When trigonal ordered Sn<sub>0.25</sub>Ge<sub>0.25</sub>Si<sub>0.5</sub>O<sub>2</sub> (P321, No. 150) (ordered P321 structure with 100% unlike-atom pairs) is calculated with PBEsol+D3 (remark: doubtful), the hole effective mass (harmonic mean over directions) is 2.738 m_e. When trigonal GaB<sub>2</sub>As<sub>2</sub>Sb (P3m1, No. 156) is calculated with DFT (LDA) (remark: doubtful: the gap is so narrow that the bands may be inverted), the hole effective mass (harmonic mean over directions) is 0.188 m_e. We ran DFT-PBEsol on Rb2PdC2 (P-3m1) (remark: doubtful) and found that its hole effective mass (harmonic mean over directions) is 0.666 m_e. We ran rev-vdW-DF2 on monoclinic CdSn<sub>3</sub>O<sub>4</sub> (C2/m, No. 12) (fixed Sn<sub>3</sub>GeO<sub>4</sub> cell) and found that its hole effective mass (harmonic mean over directions) is 1.154 m_e. When monoclinic ordered SnS<sub>1.5</sub>Se<sub>0.5</sub> (Cm, No. 8) ((100) biaxial strain, ε = -1.2%) is calculated with BLYP+D3(BJ), the hole effective mass (harmonic mean over directions) is 0.824 m_e. When Ti2Si3C5 (R3m) (+0.8% uniaxial strain along [1-100]) is calculated with DFT-PBEsol (remark: doubtful), the hole effective mass (harmonic mean over directions) is 1.415 m_e. We ran DFT-PBE on monoclinic NaSb (P2<sub>1</sub>/c, No. 14) ([100] axis strained uniaxially by +1.5%) and found that its hole effective mass (harmonic mean over directions) is 0.606 m_e, its energy relative to the unstrained structure is 0.254 meV/atom and its uniaxial stress (+ tensile, − compressive) is 0.285 GPa. When monoclinic CSn<sub>2</sub>N<sub>4</sub> (Pm, No. 6) is calculated with DFT-PBEsol (remark: doubtful: the gap is so narrow that the bands may be inverted), the hole effective mass (harmonic mean over directions) is 1.387 m_e.